Calculated properties

indium gallium zinc oxide in P2/m, Mg at the Zn position neighboring the O self-interstitial (Mg_Zn–Oᵢ), Ga and Zn ordered in rows, charge +1, spin 1/2, about Cs symmetry, nucleus: In with 6 O at 2.08 to 2.24 Å, 2.23 Å from the atom with the most spin, mean of 2 alike | r2SCAN on HSE06 geometries | indium-115 quadrupole coupling constant eQV_zz/h: 186 MHz | Voronoi atomic spin population ρ: -0.002 electrons
cubic strontium titanium oxide, C at the Sr position (C_Sr), each chemical potential set to the energy per atom of the pure element | r2SCAN with HSE06 band edges (remark: not checked against measurements) | defect formation energy at mid-gap: 5.71 eV | preferred defect charge q with the electron chemical potential at mid-gap: 2 e
hafnium dioxide, O recoil, monoclinic baddeleyite structure, axes a < b < c, β = 99°, bonded to 3 Hf, 192-atom cell at 0 K, kicked along [0.79 -1 0.68], 33° from pointing at a bonded neighbour, on a line that passes 1.0 Å from the O atom 2.6 Å ahead | r2SCAN molecular dynamics | highest kinetic energy reached by any atom except the primary knock-on atom after a recoil of 29.7 eV: 5.2 eV
one Ca atom on a perfect InSe monolayer without a substrate | RPBE on r2SCAN+rVV10 geometries (remark: not checked against measurements; may not be converged) | through-sheet diffusion barrier from the deepest site: 2.74 eV